Calculations on the reaction Rh(C2H4)2(acac)* → Rh(CH3C(O)CHC(CH2)O)(C2H4)2* + H* on Rh(111) precovered with 10.2 Si per nm² (1.57 nm² cell, acac: acetylacetonate) with harmonic transition-state theory on RPBE//rev-vdW-DF2 (remark: the surface itself rearranges; a bond is so stretched that an adsorbate may be little more than its pieces; an adsorbed state may be short-lived; may be too fast, as any rise to the separated fragments isn't counted) yield a decadic logarithm of the forward rate coefficient in s⁻¹ at 200 °C of 1.9, a decadic logarithm of the forward rate coefficient in s⁻¹ at 300 °C of 3.8 and a decadic logarithm of the forward rate coefficient in s⁻¹ at 400 °C of 5.2.